formula & space group & system & functional & remark & result \\
\hline
Co4Ni5 & I4/mmm & - & r2SCAN & - & lattice constant a 7.411 Å; lattice constant c 3.474 Å; density 9.210 g/cm³; mean distance to the nearest neighbour 2.440 Å; shortest distance between two atoms 2.423 Å \\
monoclinic InSc$_{2}$AlO$_{6}$ & Cm & - & MACE-MPA-0 (machine-learned potential) & - & volume 11.8 Å³ per atom \\
rhombohedral MgHgO$_{2}$ & R$\bar{3}$m & - & PBEsol & - & shear modulus (Hill average) 29.42 GPa; Young's modulus (Hill average) 80.60 GPa; elastic constant C11 143.8 GPa; elastic constant C12 48.14 GPa; elastic constant C13 57.32 GPa; elastic constant C33 411.5 GPa \\
trigonal SrLa$_{2}$ & P$\bar{3}$m1 & - & HSE12s & - & computed band gap 0.00 eV \\
orthorhombic AgInHfS$_{3}$ & Cmcm & - & MACE-MPA-0 (machine-learned potential) & - & volume 23.7 Å³ per atom \\
monoclinic Pb$_{5}$SnTe$_{6}$ & C2/m & - & r2SCAN & - & hole mass (harmonic mean over directions) 0.116 m_e \\
cubic MnFe$_{3}$Te$_{4}$ & P$\bar{4}$3m & - & N12 & not the ground state & density of states within about 0.4 eV of the Fermi level 1.073 states/eV per atom; spin polarisation near the Fermi level -24.49 %; largest spin moment on one atom 2.060 μB; magnetocrystalline anisotropy (positive for an easy axis) 0.000 meV/atom; magnetocrystalline anisotropy per volume (positive for an easy axis) 0.000 MJ/m³; orbital moment of the most magnetic element 0.044 μB \\
orthorhombic La$_{5}$Pt$_{2}$Sn & Fmmm & neutral antisite Sn on the Pt sublattice (Sn$_{\mathrm{Pt}}$) (site 2 of 2), simulation box of 32 atoms & mBEEF & - & density of states within about 0.4 eV of the Fermi level 0.988 states/eV per atom \\
monoclinic NiWO$_{4}$ (110) & P2/c & 3.5 Å thick & r2SCAN & not the ground state; doubtful: this method may have relaxed the cell to another structure than the given one & surface energy 1.07 J/m² \\
Sr2CdAs2 & Cmc21 & (100) surface, 8.8 Å film & HLE16 & - & computed smallest direct gap 1.104 eV \\
Sr2Cu2SiGe3 & Pm & - & PBEsol & - & density of states within about 0.4 eV of the Fermi level 0.340 states/eV per atom; energy of mixing from SrCuSi2 and SrCuGe2 in the Cmcm structure 4.787 meV/atom \\
trigonal InGa$_{3}$Te$_{2}$Se$_{2}$ & P3m1 & neutral antisite In on the Se sublattice (In$_{\mathrm{Se}}$) (site 3 of 4), simulation box of 48 atoms & rVV10 & doubtful: the moment doesn't fit the electron count, so bands are partly filled on this k-mesh & net spin moment of the cell 0.750 μB; largest spin moment on one atom 0.090 μB \\